Relaxed structures from a DFT study of these cases:
- B on C's site with added H near the interface of SiO2 on the polar faces of 4H-SiC
- B on C's site near the interface of SiO2 on the polar faces of 4H-SiC

They can include metastable forms and reference structures, such as a clean host or a free molecule. Learned potentials proposed many of the starting structures, and made any amorphous part.

A periodic cell (BC90H9O63Si120), relaxed in HSE06:
283
Lattice="11.0972 0 0 -0.4268 11.089 0 -0.8096 0.6209 25.9901" pbc="T T T"
C 4.058 4.629 0.506
C 4.931 1.628 0.649
C 3.165 7.617 0.629
C 7.961 1.041 0.733
C 0.967 5.294 0.728
C 6.155 6.854 0.702
C 8.271 9.022 0.701
C 10.845 0.106 0.769
C 1.884 2.376 0.763
C 10.012 3.046 0.797
C 7.031 3.885 0.78
C 9.182 6.06 0.81
C 0.176 8.282 0.803
C 5.303 9.81 0.78
C 2.314 10.554 0.76
Si 3.625 2.893 1.234
Si 2.749 5.845 1.175
Si 6.595 2.171 1.35
Si 5.734 5.123 1.296
Si 4.876 8.077 1.327
Si 1.888 8.811 1.339
Si 7.034 10.319 1.268
Si 1.453 0.655 1.379
Si 0.605 3.573 1.392
Si 8.735 4.313 1.397
Si -0.229 6.578 1.441
Si 7.852 7.314 1.351
Si 9.978 9.493 1.379
Si 4.031 11.036 1.36
Si 9.629 1.359 1.503
C 2.748 5.836 3.127
C 6.592 2.148 3.232
C 3.618 2.895 3.158
C 5.726 5.103 3.197
C 7.874 7.312 3.234
C 4.88 8.059 3.207
C 1.896 8.795 3.223
C 7.037 10.303 3.182
C 4.032 11.027 3.239
C 1.46 0.662 3.254
C 9.598 1.383 3.335
C 0.618 3.604 3.268
C 8.733 4.351 3.268
C -0.225 6.565 3.292
C 9.997 9.514 3.259
Si 6.18 0.423 3.842
Si 3.173 1.179 3.838
Si 5.307 3.379 3.843
Si 2.34 4.12 3.825
Si 4.447 6.332 3.823
Si 6.591 8.566 3.832
Si 3.6 9.282 3.835
Si 0.206 1.891 3.921
Si 8.294 2.628 3.893
Si 10.442 4.838 3.895
Si 7.435 5.589 3.857
Si 1.493 7.064 3.851
Si 9.579 7.798 3.889
Si 0.616 10.02 3.877
Si 8.725 10.745 3.898
C 6.175 0.405 5.724
C 3.171 1.167 5.731
C 5.31 3.372 5.745
C 2.344 4.119 5.738
C 7.44 5.591 5.747
C 4.454 6.332 5.727
C 1.488 7.064 5.745
C 6.59 8.561 5.732
C 3.595 9.25 5.72
C 0.195 1.897 5.793
C 8.29 2.627 5.774
C 10.44 4.844 5.772
C 9.583 7.804 5.77
C 0.621 10.026 5.771
C 8.726 10.751 5.776
Si 4.017 10.966 6.245
Si 1.472 0.668 6.401
Si 9.574 1.393 6.388
Si 6.58 2.132 6.382
Si 3.613 2.886 6.393
Si 0.638 3.626 6.384
Si 8.726 4.358 6.376
Si 5.729 5.104 6.365
Si 2.762 5.841 6.386
Si -0.219 6.574 6.372
Si 7.865 7.324 6.364
Si 4.891 8.05 6.372
Si 1.897 8.787 6.39
Si 10.011 9.529 6.4
Si 7.019 10.272 6.394
H 4.781 0.851 7.596
C 5.73 5.111 8.248
C -0.212 6.585 8.247
C 7.867 7.335 8.239
C 1.435 0.697 8.288
C 9.565 1.402 8.259
C 6.588 2.149 8.278
C 3.61 2.914 8.304
C 0.645 3.639 8.261
C 8.737 4.367 8.252
C 2.759 5.861 8.282
C 4.901 8.052 8.266
C 1.898 8.799 8.278
C 10.024 9.538 8.282
C 7.06 10.28 8.284
B 4.041 11.03 8.29
Si 7.006 3.872 8.842
Si 9.167 6.12 8.827
Si 7.872 0.926 8.925
Si 1.905 2.414 8.933
Si 10.041 3.113 8.852
Si 4.029 4.633 8.924
Si 1.054 5.356 8.913
Si 6.17 6.828 8.891
Si 3.194 7.585 8.918
Si 0.202 8.301 8.902
Si 8.318 9.046 8.904
Si 5.374 9.766 8.927
Si 2.267 10.549 8.912
Si -0.683 11.278 8.909
Si 4.9 1.756 9.058
C 10.054 3.1 10.713
C 6.987 3.856 10.694
C 9.166 6.127 10.675
C 7.877 0.93 10.836
C 1.91 2.418 10.839
C 4.039 4.622 10.832
C 1.054 5.351 10.822
C 6.17 6.835 10.788
C 3.196 7.58 10.824
C 0.196 8.301 10.792
C 8.301 9.051 10.799
C 5.323 9.783 10.84
C 2.317 10.532 10.81
C -0.671 11.283 10.801
C 4.886 1.68 10.938
Si 8.737 4.363 11.099
Si 1.47 0.683 11.416
Si 5.774 5.101 11.397
Si -0.255 6.569 11.399
Si 7.886 7.306 11.39
Si 1.897 8.809 11.423
Si 10.017 9.549 11.398
Si 7.026 10.284 11.45
Si 9.588 1.433 11.461
Si 6.621 2.18 11.483
Si 3.593 2.924 11.532
Si 0.604 3.63 11.462
Si 2.765 5.857 11.459
Si 4.907 8.066 11.471
Si 4.022 10.998 11.479
C 8.742 4.344 12.822
C 1.476 0.686 13.271
C 5.82 5.088 13.276
C -0.283 6.539 13.298
C 7.904 7.275 13.284
C 1.879 8.802 13.297
C 10.019 9.565 13.266
C 7.025 10.286 13.337
C 9.586 1.46 13.437
C 6.63 2.187 13.406
C 0.565 3.634 13.414
C 2.785 5.867 13.363
C 4.921 8.059 13.412
C 4.02 10.984 13.406
C 3.58 2.934 13.483
Si 10.197 4.801 13.848
Si 7.642 5.443 13.796
Si 9.598 7.821 13.846
Si 8.363 2.89 13.888
Si 4.556 6.304 13.928
Si 1.421 7.08 13.898
Si 0.619 10.053 13.887
Si 8.733 10.781 13.935
Si 6.171 0.433 13.973
Si 3.162 1.152 13.968
Si 0.227 1.881 13.998
Si 5.352 3.424 13.975
Si 6.667 8.531 13.964
Si 3.556 9.22 14.037
Si 2.243 4.208 14.052
C 8.727 4.419 15.139
H 1.259 7.149 15.345
O 9.543 7.948 15.476
O 0.668 10.22 15.531
O 6.056 0.441 15.589
O 2.952 1.028 15.597
O 5.514 3.639 15.603
O 4.789 6.168 15.556
O 6.996 8.564 15.594
O 8.74 10.516 15.564
O 0.429 1.665 15.658
O 1.981 4.498 15.665
O 3.323 8.943 15.654
Si 8.491 9.005 16.127
Si 1.527 0.548 16.221
H 8.711 4.461 16.223
Si 5.179 4.924 16.527
Si 6.214 0.753 17.15
H 10.397 1.774 17.089
Si 2.392 5.145 17.1
O 2.435 6.758 17.095
Si 3.071 8.252 17.114
O 7.447 1.777 17.324
O 3.87 4.579 17.408
O 4.884 1.47 17.747
O 6.26 5.288 17.664
O 8.75 8.947 17.694
O 4.528 8.193 17.797
O 1.218 11.498 17.822
O 10.014 1.557 17.948
O 6.06 10.413 17.872
O 2.077 9.104 18.065
O 1.499 4.597 18.331
Si 8.602 2.161 18.384
O 8.703 3.783 18.512
Si 5.569 9.075 18.643
O 8.937 6.482 18.712
Si 8.382 7.989 18.937
Si 1.472 10.324 18.938
O 6.772 8.078 19.046
Si 4.545 2.223 19.144
O 2.983 2.61 19.274
Si 5.867 5.044 19.258
O 5.471 3.491 19.42
Si 8.685 5.076 19.488
Si 1.879 3.714 19.65
H 4.82 5.941 19.734
O 0.063 10.02 19.656
O 8.17 1.461 19.778
O 4.852 9.559 19.992
O 7.212 5.231 20.139
O 0.525 3.01 20.188
O 2.503 10.665 20.162
O 4.951 1.168 20.287
O 9.042 8.594 20.265
O 9.779 4.853 20.646
Si 4.05 10.77 20.671
Si 10.087 9.689 20.815
O 2.433 4.657 20.875
Si 8.672 1.165 21.277
Si -0.518 3.599 21.29
O 9.245 10.978 21.309
O 9.539 2.461 21.732
O 1.051 6.695 21.76
O -0.243 9.011 22.071
O 7.348 0.936 22.203
Si 1.652 5.245 22.174
O 4.515 10.684 22.221
O 0.411 4.217 22.486
Si 0.192 7.632 22.761
Si 5.624 11.529 23.062
O 9.971 6.788 23.22
O 2.531 5.498 23.508
O 5.227 1.571 23.839
O 1.144 7.915 24.044
O 8.834 4.456 24.121
O 4.109 3.696 24.233
O 9.758 2.028 24.332
O 5.074 5.988 24.316
O 3.932 8.178 24.279
O 6.672 8.244 24.29
O 2.378 10.11 24.342
O 8.709 10.373 24.347
O 6.165 10.65 24.293
O -0.004 11.245 24.343
O 2.627 1.575 24.373
Si 9.59 5.872 24.487
Si 3.676 5.171 24.61
Si 4.077 2.2 24.755
Si 5.316 7.509 24.826
Si 2.437 8.557 24.77
Si 7.312 9.669 24.838
Si 1.496 11.317 24.909
Si 9.629 11.624 24.898
Si 8.798 3.118 25.063
O 7.448 2.139 25.349
O -0.1 5.665 25.307
O 8.549 6.755 25.368
H 0.991 3.009 25.66
H 6.254 4.499 25.676
H -0.658 8.854 25.7
H 4.463 10.442 25.678

A periodic cell (BC90H9O63Si120, charge -1, net moment 1 μB), relaxed in HSE06:
283
Lattice="11.0972 0 0 -0.4268 11.089 0 -0.8096 0.6209 25.9901" pbc="T T T"
C 4.071 4.641 0.502
C 4.946 1.64 0.644
C 3.178 7.627 0.628
C 7.977 1.049 0.731
C 0.981 5.302 0.733
C 6.17 6.864 0.698
C 8.288 9.029 0.698
C 10.86 0.114 0.769
C 1.897 2.385 0.762
C 10.027 3.055 0.798
C 7.048 3.898 0.773
C 9.198 6.07 0.813
C 0.193 8.29 0.805
C 5.318 9.82 0.776
C 2.328 10.564 0.76
Si 3.637 2.905 1.234
Si 2.763 5.856 1.181
Si 6.611 2.184 1.346
Si 5.749 5.133 1.297
Si 4.89 8.087 1.33
Si 1.904 8.822 1.348
Si 7.049 10.326 1.269
Si 1.468 0.664 1.386
Si 0.619 3.581 1.4
Si 8.75 4.324 1.401
Si -0.213 6.588 1.449
Si 7.867 7.323 1.355
Si 9.994 9.5 1.384
Si 4.047 11.046 1.362
Si 9.644 1.367 1.509
C 3.632 2.91 3.148
C 2.761 5.849 3.126
C 6.61 2.164 3.221
C 5.74 5.115 3.192
C 7.889 7.322 3.233
C 4.894 8.069 3.202
C 1.915 8.809 3.225
C 7.055 10.31 3.175
C 4.052 11.042 3.232
C 1.478 0.67 3.255
C 9.616 1.39 3.338
C 0.631 3.61 3.271
C 8.749 4.362 3.267
C -0.208 6.575 3.298
C 10.014 9.523 3.259
Si 6.204 0.437 3.833
Si 3.194 1.193 3.842
Si 5.32 3.389 3.841
Si 2.353 4.131 3.828
Si 4.46 6.344 3.826
Si 6.602 8.574 3.834
Si 0.226 1.895 3.937
Si 8.312 2.637 3.894
Si 10.458 4.847 3.902
Si 7.448 5.598 3.859
Si 1.511 7.081 3.865
Si 9.594 7.808 3.896
Si 3.622 9.301 3.851
Si 0.634 10.03 3.887
Si 8.741 10.751 3.904
C 6.237 0.434 5.696
C 3.202 1.197 5.716
C 5.324 3.383 5.737
C 2.353 4.134 5.734
C 7.451 5.598 5.746
C 4.464 6.343 5.725
C 6.603 8.567 5.73
C 3.637 9.296 5.719
C 0.224 1.891 5.808
C 8.315 2.639 5.768
C 10.456 4.854 5.775
C 1.51 7.092 5.757
C 9.595 7.81 5.775
C 0.631 10.032 5.774
C 8.743 10.754 5.779
Si 4.099 11.047 6.278
Si 1.525 0.649 6.429
Si 9.593 1.395 6.39
Si 6.599 2.143 6.374
Si 3.622 2.896 6.386
Si 0.652 3.627 6.387
Si 8.738 4.364 6.376
Si 5.736 5.11 6.362
Si 2.769 5.854 6.388
Si -0.201 6.586 6.377
Si 7.872 7.33 6.365
Si 4.894 8.07 6.37
Si 1.934 8.838 6.414
Si 10.027 9.534 6.407
Si 7.032 10.278 6.393
H 2.95 10.73 7.489
C 6.579 2.139 8.25
C 5.724 5.103 8.243
C 7.859 7.328 8.239
C 1.436 0.68 8.328
C 9.553 1.393 8.261
C 3.593 2.919 8.286
C 0.638 3.631 8.264
C 8.729 4.359 8.252
C 2.752 5.852 8.285
C -0.223 6.575 8.251
C 4.889 8.029 8.265
C 1.879 8.776 8.312
C 10.011 9.533 8.292
C 7.024 10.267 8.28
B 3.998 11.014 8.264
Si 10.032 3.103 8.848
Si 6.988 3.853 8.828
Si 9.156 6.111 8.825
Si 7.842 0.912 8.91
Si 4.864 1.675 8.938
Si 1.9 2.401 8.935
Si 4.021 4.619 8.915
Si 1.048 5.347 8.911
Si 6.159 6.817 8.886
Si 3.18 7.572 8.926
Si 0.186 8.286 8.909
Si 8.294 9.044 8.899
Si 5.305 9.758 8.918
Si -0.692 11.276 8.915
Si 2.242 10.499 9.011
C 10.038 3.09 10.713
C 6.969 3.843 10.683
C 9.148 6.116 10.675
C 7.854 0.919 10.826
C 1.893 2.406 10.846
C 4.023 4.61 10.827
C 1.039 5.34 10.825
C 6.153 6.824 10.787
C 3.178 7.568 10.837
C 0.173 8.287 10.805
C 8.28 9.041 10.798
C 5.295 9.769 10.841
C -0.695 11.272 10.812
C 4.858 1.661 10.886
C 2.278 10.513 10.88
Si 8.716 4.349 11.09
Si 1.44 0.677 11.435
Si 6.582 2.161 11.448
Si 5.757 5.087 11.385
Si -0.274 6.555 11.4
Si 7.867 7.296 11.384
Si 1.871 8.785 11.448
Si 9.994 9.539 11.4
Si 6.999 10.274 11.438
Si 9.562 1.422 11.453
Si 3.586 2.902 11.508
Si 0.589 3.618 11.459
Si 2.751 5.842 11.457
Si 4.889 8.056 11.47
Si 4.004 10.996 11.473
C 8.722 4.333 12.815
C 1.451 0.679 13.291
C 5.802 5.076 13.271
C -0.303 6.524 13.303
C 7.885 7.265 13.284
C 1.857 8.782 13.322
C 9.999 9.554 13.272
C 7.005 10.276 13.332
C 9.563 1.451 13.438
C 6.605 2.174 13.386
C 0.545 3.624 13.419
C 2.767 5.853 13.366
C 4.904 8.047 13.418
C 4.003 10.976 13.411
C 3.563 2.921 13.476
Si 10.174 4.788 13.845
Si 7.621 5.432 13.788
Si 9.579 7.808 13.845
Si 8.336 2.878 13.873
Si 4.539 6.291 13.923
Si 1.401 7.058 13.909
Si 0.598 10.041 13.896
Si 8.711 10.772 13.93
Si 6.153 0.425 13.964
Si 3.144 1.144 13.968
Si 0.202 1.874 14.005
Si 5.332 3.409 13.961
Si 2.231 4.191 14.046
Si 6.648 8.522 13.96
Si 3.541 9.211 14.038
C 8.7 4.404 15.132
H 1.237 7.11 15.357
O 9.525 7.937 15.479
O 0.649 10.211 15.544
O 6.056 0.439 15.586
O 2.936 1.026 15.602
O 5.5 3.622 15.596
O 4.775 6.153 15.555
O 6.979 8.556 15.594
O 8.72 10.509 15.564
O 0.406 1.659 15.671
O 1.98 4.481 15.667
O 3.317 8.941 15.663
Si 8.474 8.998 16.121
Si 1.512 0.543 16.221
H 8.682 4.446 16.216
Si 5.172 4.907 16.516
Si 6.207 0.75 17.143
H 10.389 1.757 17.078
Si 2.391 5.134 17.095
O 2.436 6.748 17.103
Si 3.067 8.244 17.115
O 7.437 1.776 17.331
O 3.869 4.568 17.412
O 4.876 1.466 17.744
O 6.256 5.273 17.654
O 8.738 8.945 17.691
O 4.522 8.186 17.804
O 1.214 11.492 17.825
O 10.009 1.555 17.944
O 6.051 10.412 17.874
O 2.074 9.094 18.073
O 1.497 4.592 18.331
Si 8.599 2.159 18.382
O 8.702 3.781 18.514
Si 5.563 9.072 18.644
O 8.934 6.482 18.714
Si 8.377 7.99 18.934
Si 1.471 10.32 18.937
Si 4.54 2.218 19.14
O 6.768 8.077 19.051
Si 5.862 5.037 19.245
O 2.979 2.605 19.278
O 5.467 3.486 19.421
Si 8.68 5.074 19.487
Si 1.878 3.714 19.65
H 4.816 5.937 19.721
O 0.063 10.017 19.657
O 8.173 1.462 19.78
O 4.85 9.556 19.996
O 7.205 5.229 20.131
O 0.522 3.013 20.189
O 2.502 10.662 20.163
O 4.95 1.164 20.283
O 9.04 8.596 20.262
O 9.773 4.854 20.648
Si 4.05 10.768 20.673
Si 10.086 9.687 20.816
O 2.434 4.657 20.873
Si 8.674 1.166 21.278
Si -0.519 3.603 21.292
O 9.246 10.978 21.308
O 9.541 2.462 21.733
O 1.057 6.698 21.757
O -0.241 9.01 22.069
O 7.349 0.939 22.199
Si 1.659 5.248 22.174
O 4.518 10.688 22.221
O 0.414 4.222 22.483
Si 0.203 7.635 22.764
Si 5.628 11.533 23.065
O 9.983 6.79 23.221
O 2.541 5.501 23.504
O 5.234 1.579 23.835
O 1.161 7.923 24.038
O 8.85 4.463 24.121
O 4.119 3.705 24.225
O 9.775 2.038 24.332
O 5.081 6 24.306
O 3.944 8.19 24.276
O 6.684 8.253 24.283
O 2.386 10.119 24.338
O 8.718 10.387 24.342
O 6.176 10.655 24.289
O 0.009 11.253 24.341
O 2.639 1.582 24.368
Si 9.603 5.879 24.495
Si 3.688 5.18 24.611
Si 4.087 2.211 24.757
Si 5.328 7.519 24.826
Si 2.45 8.567 24.775
Si 7.326 9.677 24.839
Si 1.508 11.326 24.914
Si 9.642 11.633 24.902
Si 8.815 3.125 25.069
O 7.466 2.146 25.345
O -0.086 5.678 25.309
O 8.56 6.763 25.369
H 0.998 3.017 25.659
H 6.275 4.517 25.67
H -0.641 8.862 25.702
H 4.477 10.451 25.674

A periodic cell (BC90H9O63Si120, charge -2), relaxed in HSE06:
283
Lattice="11.0972 0 0 -0.4268 11.089 0 -0.8096 0.6209 25.9901" pbc="T T T"
C 4.059 4.636 0.502
C 4.935 1.639 0.642
C 3.165 7.625 0.628
C 7.964 1.046 0.738
C 0.967 5.3 0.728
C 6.155 6.862 0.7
C 8.273 9.03 0.706
C 10.848 0.112 0.773
C 1.886 2.382 0.767
C 10.016 3.052 0.798
C 7.036 3.89 0.77
C 9.179 6.066 0.806
C 0.177 8.289 0.801
C 5.305 9.818 0.777
C 2.316 10.563 0.759
Si 3.626 2.901 1.246
Si 2.749 5.853 1.185
Si 5.74 5.126 1.298
Si 4.876 8.087 1.34
Si 7.032 10.324 1.288
Si 1.458 0.661 1.396
Si 6.599 2.179 1.357
Si 0.609 3.58 1.405
Si 8.736 4.32 1.404
Si -0.233 6.584 1.441
Si 7.851 7.321 1.363
Si 1.889 8.819 1.351
Si 9.981 9.498 1.395
Si 4.035 11.047 1.364
Si 9.631 1.364 1.515
C 2.749 5.845 3.119
C 6.596 2.155 3.23
C 3.62 2.906 3.157
C 5.732 5.106 3.181
C 7.87 7.319 3.236
C 4.877 8.07 3.205
C 1.899 8.805 3.22
C 7.035 10.309 3.19
C 4.035 11.046 3.223
C 1.464 0.666 3.26
C 9.602 1.387 3.34
C 0.62 3.61 3.271
C 8.735 4.355 3.266
C -0.234 6.569 3.279
C 9.999 9.52 3.265
Si 5.309 3.386 3.849
Si 2.344 4.134 3.846
Si 4.454 6.336 3.822
Si 6.175 0.43 3.86
Si 3.181 1.186 3.857
Si 0.212 1.894 3.937
Si 8.296 2.632 3.901
Si 10.444 4.844 3.902
Si 7.435 5.593 3.862
Si 1.485 7.072 3.851
Si 9.576 7.803 3.899
Si 6.581 8.57 3.858
Si 3.605 9.312 3.854
Si 0.624 10.023 3.904
Si 8.724 10.747 3.914
C 6.187 0.422 5.727
C 3.173 1.195 5.734
C 5.316 3.373 5.743
C 2.349 4.153 5.743
C 7.446 5.592 5.748
C 4.486 6.311 5.69
C 1.446 7.064 5.711
C 6.567 8.559 5.745
C 3.612 9.333 5.699
C 0.201 1.899 5.801
C 8.297 2.632 5.773
C 10.439 4.845 5.773
C 9.573 7.806 5.774
C 0.635 10.019 5.785
C 8.724 10.75 5.785
Si 1.489 0.66 6.41
Si 9.578 1.392 6.391
Si 6.583 2.128 6.384
Si 3.604 2.904 6.391
Si 0.654 3.636 6.384
Si 8.729 4.359 6.378
Si 5.731 5.104 6.358
Si 2.78 5.928 6.415
Si -0.223 6.578 6.369
Si 7.847 7.335 6.367
Si 4.803 8.048 6.407
Si 1.966 8.749 6.423
Si 10.024 9.53 6.404
Si 7.003 10.268 6.402
Si 4.036 11.034 6.367
H 3.189 7.565 7.016
C 5.73 5.105 8.246
C -0.214 6.577 8.25
C 7.872 7.327 8.244
C 1.446 0.684 8.301
C 9.565 1.394 8.263
C 6.597 2.146 8.264
C 3.608 2.912 8.29
C 0.639 3.628 8.263
C 8.736 4.362 8.256
C 2.747 5.813 8.319
C 4.941 8.046 8.306
C 1.856 8.808 8.317
C 10.011 9.533 8.29
C 7.044 10.274 8.294
B 4.034 11.019 8.291
Si 10.04 3.104 8.845
Si 6.997 3.859 8.834
Si 9.169 6.115 8.823
Si 3.191 7.577 8.843
Si 7.864 0.916 8.911
Si 4.883 1.671 8.945
Si 1.912 2.401 8.919
Si 4.026 4.611 8.921
Si 1.053 5.341 8.915
Si 6.175 6.821 8.895
Si 0.19 8.298 8.908
Si 8.303 9.046 8.899
Si 5.33 9.769 8.936
Si 2.303 10.524 8.93
Si -0.674 11.27 8.905
C 10.052 3.092 10.713
C 6.986 3.848 10.691
C 9.163 6.118 10.677
C 7.873 0.921 10.832
C 1.908 2.41 10.838
C 4.041 4.612 10.835
C 1.047 5.341 10.83
C 6.171 6.821 10.799
C 3.193 7.572 10.814
C 0.186 8.29 10.805
C 8.296 9.043 10.804
C 2.306 10.524 10.839
C -0.674 11.274 10.806
C 4.883 1.671 10.899
C 5.323 9.774 10.861
Si 8.732 4.353 11.09
Si 1.468 0.673 11.413
Si 9.582 1.423 11.447
Si 5.772 5.09 11.39
Si 2.767 5.856 11.439
Si -0.259 6.56 11.397
Si 7.882 7.298 11.386
Si 1.899 8.795 11.413
Si 10.012 9.54 11.395
Si 7.018 10.275 11.444
Si 6.602 2.166 11.452
Si 3.603 2.906 11.502
Si 0.605 3.62 11.453
Si 4.896 8.056 11.456
Si 4.02 10.999 11.459
C 8.74 4.337 12.817
C 1.47 0.681 13.28
C 5.818 5.078 13.28
C -0.286 6.529 13.305
C 7.902 7.268 13.29
C 1.875 8.79 13.303
C 10.015 9.558 13.272
C 7.024 10.28 13.341
C 9.581 1.453 13.436
C 6.624 2.177 13.395
C 0.562 3.625 13.417
C 2.783 5.857 13.36
C 4.918 8.05 13.417
C 4.018 10.98 13.409
C 3.578 2.923 13.476
Si 10.194 4.792 13.843
Si 7.638 5.435 13.79
Si 9.597 7.812 13.844
Si 8.356 2.88 13.873
Si 4.551 6.296 13.918
Si 1.422 7.068 13.893
Si 0.618 10.043 13.882
Si 8.73 10.776 13.93
Si 6.167 0.427 13.96
Si 3.16 1.146 13.961
Si 0.22 1.874 13.994
Si 5.347 3.411 13.96
Si 2.247 4.196 14.036
Si 6.661 8.524 13.958
Si 3.555 9.215 14.025
C 8.722 4.406 15.133
H 1.262 7.129 15.343
O 9.542 7.942 15.482
O 0.667 10.209 15.536
O 6.062 0.439 15.587
O 2.949 1.029 15.599
O 5.506 3.621 15.601
O 4.778 6.156 15.558
O 6.992 8.56 15.598
O 8.739 10.515 15.569
O 0.417 1.656 15.666
O 1.995 4.483 15.664
O 3.325 8.945 15.658
Si 8.488 9.002 16.116
Si 1.524 0.542 16.21
H 8.706 4.449 16.218
Si 5.177 4.909 16.513
Si 6.21 0.754 17.139
H 10.39 1.747 17.067
Si 2.4 5.137 17.088
O 2.441 6.751 17.106
Si 3.072 8.248 17.103
O 7.438 1.781 17.334
O 3.878 4.573 17.418
O 4.879 1.471 17.743
O 6.262 5.274 17.655
O 8.746 8.947 17.691
O 4.525 8.191 17.802
O 1.218 11.491 17.818
O 10.014 1.56 17.938
O 6.053 10.42 17.88
O 2.079 9.093 18.07
O 1.503 4.595 18.325
Si 8.603 2.16 18.38
O 8.705 3.781 18.52
Si 5.565 9.077 18.641
O 8.934 6.482 18.716
Si 8.379 7.993 18.93
Si 1.474 10.32 18.93
O 6.77 8.081 19.048
Si 4.541 2.221 19.139
Si 5.862 5.039 19.243
O 2.981 2.608 19.28
O 5.467 3.488 19.426
Si 8.679 5.076 19.489
Si 1.879 3.719 19.646
H 4.818 5.94 19.72
O 0.067 10.017 19.658
O 8.18 1.46 19.777
O 4.852 9.556 19.995
O 7.204 5.231 20.133
O 0.521 3.018 20.182
O 2.504 10.663 20.158
O 4.951 1.165 20.28
O 9.041 8.596 20.259
O 9.771 4.855 20.651
Si 4.051 10.769 20.671
Si 10.089 9.686 20.815
O 2.432 4.661 20.872
Si 8.674 1.164 21.278
Si -0.518 3.603 21.291
O 9.248 10.977 21.306
O 9.543 2.46 21.728
O 1.045 6.694 21.756
O -0.245 9.005 22.068
O 7.346 0.94 22.194
Si 1.656 5.249 22.176
O 4.518 10.69 22.218
O 0.415 4.216 22.481
Si 0.192 7.628 22.769
Si 5.624 11.538 23.068
O 9.969 6.785 23.218
O 2.535 5.503 23.503
O 5.224 1.586 23.827
O 1.151 7.917 24.038
O 8.841 4.451 24.114
O 4.103 3.704 24.217
O 9.758 2.03 24.331
O 5.069 6.001 24.306
O 3.931 8.189 24.274
O 6.666 8.26 24.286
O 2.367 10.114 24.334
O 8.707 10.383 24.346
O 6.17 10.661 24.289
O -0.003 11.255 24.34
O 2.633 1.576 24.364
Si 9.585 5.872 24.493
Si 3.678 5.178 24.619
Si 4.077 2.212 24.759
Si 5.313 7.519 24.834
Si 2.438 8.565 24.781
Si 7.312 9.679 24.851
Si 1.496 11.324 24.918
Si 9.631 11.63 24.911
Si 8.802 3.119 25.074
O 7.453 2.14 25.348
O -0.102 5.678 25.303
O 8.53 6.747 25.358
H 0.991 3.012 25.664
H 6.266 4.498 25.668
H -0.661 8.869 25.698
H 4.47 10.45 25.676
